Simulation summary

- gallium zinc oxide (amorphous, 5 Ga per 1 Zn), O atom (bonded to 1 Ga and 2 Zn; to 2 Ga and 2 Zn without the defect; 2.20 Å from the defect) at an O vacancy holding two H (charge 0; as two H on metals; the missing O was bonded to 2 Ga and 1 Zn; nearest metals Ga at 1.7 Å, Ga at 1.9 Å, Zn at 2.0 Å, Ga at 3.0 Å and Ga at 3.2 Å): HSE06 on r2SCAN geometries (remark: such values missed their lab check; a learned potential made the glass) ¹⁷O C_Q 4.52 MHz
- ferroelectric orthorhombic HfO2, C_O defect, on the O site with 3 Hf neighbours at a mean 2.10 Å, net spin 0 μB at charge 0 and 1 μB at charge -1, in a metastable form at charge -1: DD-r2SCAN (remark: a lower electronic state was found; one vibration describes it poorly; the carrier changes its orbital on the way; from an extrapolated curve; such barriers missed their lab check, and real ones can be far lower) height of the crossing point above the initial-state minimum in the configuration coordinate diagram, electron capture at q = 0 0.00 eV
- β-Ga2O3 in C2/m, Fe on Ga's site next to S on O's site, in its lowest form at each charge: HSE06 (remark: the supercell may bias an open shell's anisotropy; not checked against measurements) formation energy sensitivity to equibiaxial tensile strain in the (001) plane for the defect with charge 0, ∂E_form/∂ε -130 meV/%, slope of defect formation energy vs. axial tensile strain, uniaxial stress in the [100] direction, q = 0 -10 meV/%
- SrTiO3 in the cubic Pm-3m structure with 6.25% of the Ti atoms replaced by Nb (1.0×10²¹ cm⁻³), periodic array of neutral dopants, at the undoped r2SCAN lattice, site symmetry m-3m: r2SCAN (remark: not checked against measurements; forms that distort the whole host were lower) average distance from Nb to its nearest neighbors 1.965 Å, magnitude of the Nb off-centring from the lattice site 0.00 Å, mean undoped-host bond length at the substitution site 1.953 Å